Computed values

Task: estimate the optB88-vdW result for the point defect S_{O} (site 3 of 3) in huntite-type Fe3LaB4O12 (4.17% S) (remark: not the ground state).
Answer: M_tot per cell 30 μB and largest single-site spin moment (m_max) 4.091 μB

Task: estimate the DFT-r2SCAN result for the point defect Ni_{In} in zinc-blende indium(III) nitride (12.5% Ni).
Answer: M_tot per cell 3 μB and largest single-site spin moment (m_max) 1.786 μB

Q: What does DFT (LDA) give for As substituting for S (site 1 of 4) in hexagonal ZnIn2S4 in P-3m1 (1 in 24) (remark: doubtful: the cells may differ in a second way, such as a distortion that only some of them made, so their differences needn't come from the stated change)?
A: The M_tot per cell is 0.404 μB and the largest single-site spin moment (m_max) is 0.091 μB.

Task: estimate the WC result for the point defect Ga_{Sn} in orthorhombic ordered Cd1.5Zn0.5SnO4 in #44 (1 in 4) (remark: doubtful: the run may have ended in a false, metastable or unconverged electronic or spin state).
Answer: M_tot per cell 0.004 μB and largest single-site spin moment (m_max) 0.001 μB

Task: estimate the DFT-HSE06 result for the point defect Ga_{Cd} (site 3 of 3) in monoclinic ordered Cd0.6Zn0.4S0.6Te0.4 in #8 (1 in 9) (remark: doubtful).
Answer: M_tot per cell 0.500 μB and largest single-site spin moment (m_max) 0.155 μB

Q: What does DFT-PBEsol give for the neutral point defect V_{H} (site 2 of 2) in rhombohedral Na5H4F in #166 (40-atom cell)?
A: The M_tot per cell is 1 μB and the largest single-site spin moment (m_max) is 0.019 μB.

Q: What does r²SCAN+rVV10 give for the neutral point defect H_{i} in tetragonal MnCs2F2Cl4 in #139 (36-atom cell)?
A: The M_tot per cell is 13 μB and the largest single-site spin moment (m_max) is 2.759 μB.

Task: estimate the DFT (LDA) result for the point defect Ge_{Ta} in B-tantalum(V) oxide (1 in 8).
Answer: M_tot per cell 1 μB and largest single-site spin moment (m_max) 0.581 μB

Q: What does SOGGA give for Mn substituting for Ni in La2CoNiO6 in R-3 (1 in 4) (remark: doubtful: the moment doesn't fit the electron count, so bands are partly filled on this k-mesh)?
A: The M_tot per cell is 11.26 μB and the largest single-site spin moment (m_max) is 2.846 μB.

Q: What does DFT-PBEsol give for the neutral point defect V_{Ti} (site 2 of 3) in rhombohedral Ti3LiO6 in #146 (40-atom cell)?
A: The M_tot per cell is 0.000 μB and the largest single-site spin moment (m_max) is 0.000 μB.

Task: estimate the DFT (LDA) result for P substituting for S (next to 4 Cd) in CdZnS2 in Pmm2 (1 in 12) (remark: doubtful).
Answer: M_tot per cell 0.015 μB and largest single-site spin moment (m_max) 0.002 μB

Task: estimate the r²SCAN+rVV10 result for a neutral Ba vacancy in BaLa2FeS5 in I4/mcm (36-atom cell).
Answer: M_tot per cell 18 μB and largest single-site spin moment (m_max) 3.493 μB

Task: estimate the PBEsol+U result for the neutral point defect O_{i} in tetragonal TaTiVO6 in #102 (36-atom cell).
Answer: M_tot per cell 6 μB and largest single-site spin moment (m_max) 1.521 μB

Q: What does DFT-r2SCAN give for the neutral point defect H_{i} in tetragonal lithium hexafluoroplatinate(IV) in #136 (36-atom cell)?
A: The M_tot per cell is 1 μB and the largest single-site spin moment (m_max) is 0.311 μB.

Task: estimate the r²SCAN+rVV10 result for the point defect I_{S} (next to 3 Cd and 1 Mn) in tetragonal MnCd4S5 in #82 (1 in 15) (remark: doubtful: the moment doesn't fit the electron count, so bands are partly filled on this k-mesh).
Answer: M_tot per cell 14.89 μB and largest single-site spin moment (m_max) 4.361 μB

Q: What does N12 give for the neutral point defect V_{B} in cubic AlB3N4 in #215 (32-atom cell)?
A: The M_tot per cell is 3.002 μB and the largest single-site spin moment (m_max) is 0.442 μB.